Within r²SCAN+rVV10, Ga₂AsI [Cm] (remark: doubtful: it includes the strain energy of another functional's geometry) is found to have an E_form of -0.24 eV per atom.
Zr₂Ni₂In [P4/mbm] was studied in DFT-PBE, where its E_form equals -0.52 eV per atom.
Measurements on Bi2Se3 (R-3m) find a formation enthalpy of -139.95 kJ/mol. Within DFT-PBE, bismuth selenide (Bi₂Se₃) [Pnma] is found to have an E_form of -0.36 eV per atom.
Hf3Nb2C5 [R-3m] was studied in DFT-PBEsol, where its E_form equals -0.87 eV per atom.